Formula & Symmetry & Case & Functional & Result \\
\hline
HfNbO4 & #59 & - & PW91 & average volume per atom 11.0 Å³ per atom \\
ordered InSe0.5S0.5 & #160 & uniaxial [0001] strain of -0.75% & PBE+D3(BJ) & strain energy 0.162 meV per atom; uniaxial stress (+ tensile, − compressive) -0.241 GPa \\